Simulation summary

| Formula | Space group | Method | Result |
|---|---|---|---|
| Ag6BaO8 | Fm-3m | r²SCAN | ΔHf -0.48 eV/atom |
| In6Ge2OsO8 | Fm-3m | PBE | density 7.04 g/cm³; energy of cohesion 4.35 eV/atom; total DOS at the Fermi energy 0.04 per eV per atom |
| LiMgAuSn | F-43m | r²SCAN | density 7.92 g/cm³; energy above the convex hull of competing phases 72 meV per atom; energy of cohesion 2.91 eV/atom; total DOS at the Fermi energy 0.13 per eV per atom |
| magnesium bromate | Fdd2 | r²SCAN | ΔHf -0.43 eV/atom |